Simulation summary

Calculations on a neutral Cd vacancy in MgCd3Zn2O6 (space group R3) (24-atom cell, from the pure elements) with MACE-MPA-0 (machine-learned potential) yield a ΔE_f of 4.19 eV. With HSE03, we obtain for Ag2MnCl5 (space group P1) a calculated gap between the highest occupied and lowest unoccupied levels of 1.415 eV and a maximum spin magnetic moment on a single atom of 3.771 μB. Calculations on the (100) beta-MoGe2 surface (6.6 Å thick film) with r²SCAN+SOC yield an electron work function of 4.69 eV. Calculations on Ni2PdCo (space group I-4m2, no. 119) with EAM (force field) yield a G_Hill of 56.92 GPa, an E_VRH of 152.7 GPa, a C11 of 198.2 GPa, a C12 of 143.1 GPa, a C13 of 138.9 GPa and a C33 of 205.2 GPa. Calculations on InAg2Ca (space group P63/mmc, no. 194) with HSE yield a calculated bandgap of 0.00 eV. Calculations on SrBaSO (space group I-4m2, no. 119) with LDA (VWN) (remark: doubtful) yield a harmonic mean of the directional hole effective masses of 0.681 m0. With HISS, we obtain for Ir substituting for Co in CoSn2 (space group I4/mcm) (1 in 8) a DOS within ~0.4 eV of E_F of 0.271 states/eV per atom. Calculations on Na on a lattice site (Na_Si) in Si-III (1 in every 64 substituted) with MS-B86bl (remark: doubtful: it includes the strain energy of another functional's geometry) yield a substitution energy of 2.50 eV. With r²SCAN, we obtain for the (11-20) CuSiAsS surface (space group R3m, no. 160) (3.8 Å thick film) an ionization potential (IP) of 5.50 eV. With HSEsol, we obtain for a 2D sheet of CaGe2As2 (space group R-3m, no. 166) (1 ML) a calculated bandgap of 1.24 eV. With r²SCAN, we obtain for the (10-10) CrTl2NaCl6 surface (space group P-3m1, no. 164) (17.9 Å thick film) an electron affinity of 4.11 eV. With GGA-PBEsol, we obtain for a La substitutional on Sr (La_Sr) in ordered Ba0.5Sr0.5Al2 (space group F-43m, no. 216) (1 in every 4 substituted) a substitution energy of -0.71 eV. Calculations on an As substitutional on S (As_S) (site 6 of 8) in SnTi2HfS8 (space group P3m1, no. 156) (1 in every 24 substituted) with r²SCAN+D3(BJ) (remark: doubtful) yield a substitution energy of 2.33 eV. Calculations on Ge substituting for Al in Au8Ag3Al2 (space group Cmmm) (1 in 4) with HSE (remark: doubtful: it relaxed to a cell whose proportions differ from the given one's by over 8%) yield a DOS within ~0.4 eV of E_F of 0.269 states/eV per atom. With HISS, we obtain for a sheet of NbCr2Se6 (space group C2/m) (1 layer) a calculated bandgap of 0.00 eV. With GGA-PBEsol, we obtain for BiSn4Te5 (space group I4/m, no. 87) a DOS within ~0.4 eV of E_F of 0.413 states/eV per atom. With SG4, we obtain for a neutral N vacancy (site 2 of 3) in Zr3Nb2MoN6 (space group P-6m2) (48-atom cell) a DOS within ~0.4 eV of E_F of 0.458 states/eV per atom. Calculations on the (11-20) surface of PtCu4Ga (space group P-3m1) (8.3 Å film) with SG4 yield a DOS within ~0.2 eV of E_F of 0.351 states/eV per atom. With GGA-PBEsol, we obtain for a neutral missing Zn atom (v_Zn) (site 4 of 8) in ordered ZnSe0.5Te0.5 (space group P3m1, no. 156) (pure-element reservoirs, 48-atom supercell) a ΔE_f of 3.01 eV. Calculations on the (110) surface of Ca2ZnGa6 (space group C2/m) (10.1 Å film) with GGA-PBEsol yield a DOS within ~0.2 eV of E_F of 0.390 states/eV per atom. With HSE, we obtain for neutral interstitial C (C_i) in HfY2N3 (space group P-3m1, no. 164) (periodic cell with 24 atoms) a DOS within ~0.4 eV of E_F of 0.134 states/eV per atom. Calculations on a neutral missing As atom (v_As) (site 5 of 6) in ordered In0.125Al0.875As (space group Pmm2, no. 25) (periodic cell with 32 atoms) with B3PW91 (remark: doubtful) yield a calculated maximum gap around the Fermi energy of 0.587 eV and a net spin magnetic moment per cell of 1 μB. Calculations on K3H2GeNO3 (space group P-1, no. 2) with GW (G0W0 from HSE06) yield a calculated maximum gap around the Fermi energy of 6.038 eV and a calculated gap between the highest occupied and lowest unoccupied levels of 6.038 eV. Calculations on the (100) Sn2AuNi surface (space group Pmmn, no. 59) (3.8 Å thick film) with DFT-LDA (remark: doubtful: it includes the strain energy of another functional's geometry) yield an E_surf of 0.91 J/m^2. With MACE-MPA-0 (machine-learned potential), we obtain for Co4Sb4TeS3 (space group P1) a cell volume per atom of 17.9 Å³/atom. Calculations on HfSe4 (space group P4/mcc, no. 124) with r²SCAN yield a cell volume per atom of 24.9 Å³/atom. Calculations on the (110) Cu5Ag surface (space group Amm2, no. 38) (6.7 Å thick film) with HSE (remark: doubtful: it includes the strain energy of another functional's geometry) yield an E_surf of 1.24 J/m^2. With r²SCAN, we obtain for BiSr5As2 (space group Fmmm, no. 69) a DOS within ~0.4 eV of E_F of 0.290 states/eV per atom. Calculations on a neutral N interstitial in Ta5C2N3 (space group P-6m2) (40-atom cell) with r²SCAN yield a maximum change in position of a host atom of 1.953 Å. Calculations on CaLa3Te4 (space group P63/mmc) with HSE yield an incompressibility of 52 GPa. With r²SCAN+rVV10, we obtain for an As substitutional on S (As_S) (site 2 of 3) in ordered ZrS1.5Te0.5 (space group C2/m, no. 12) (1 in every 18 substituted) a substitution energy of 2.35 eV. Calculations on Ba2TiMnSe6 (space group P-3m1) with PET-OMat-S (machine-learned potential) yield a C11 of 65.14 GPa, a C12 of 31.05 GPa, a C13 of 17.44 GPa, a C33 of 64.13 GPa and a C44 of -1.51 GPa.